Simulation summary

| Compound | Symmetry | Case | Functional | Remark | Result |
|---|---|---|---|---|---|
| tetragonal TiSn₂Ba₃O₉ | P4/mmm | +1.6% equibiaxial strain in (100) | r²SCAN | - | hole mass (harmonic mean over directions) 1.798 m_e; energy relative to the unstrained cell 6.463 meV/atom; mean in-plane stress, positive in tension 4.901 GPa |
| tetragonal ordered Zn₂Ge₀.₅Si₀.₅O₄ | I-4 | [110] axis strained uniaxially by +1% | GGA-PBE | doubtful | hole mass (harmonic mean over directions) 3.394 m_e |
| monoclinic GaCuCl₂Br₂ | Cm | - | LDA | doubtful | hole mass (harmonic mean over directions) 1.920 m_e |
| rhombohedral ordered CsCl₀.₅I₀.₅ | R-3m | - | GGA-PBE | - | hole mass (harmonic mean over directions) 1.629 m_e |
| cubic RbCsTeI₆ | F-43m | [001] axis strained uniaxially by +4.5% | GGA-PBE | doubtful | hole mass (harmonic mean over directions) 0.891 m_e |
| InGaSe2 | - | sheet | GGA-PBEsol | - | hole mass (harmonic mean over directions) 3.174 m_e |
| tetragonal ordered InP₀.₅Sb₀.₅ | P-4m2 | - | mBJ | - | hole mass (harmonic mean over directions) 0.115 m_e |
| orthorhombic Au₂SO₄ | Fddd | - | r2SCAN+D4 | doubtful | hole mass (harmonic mean over directions) 1.220 m_e |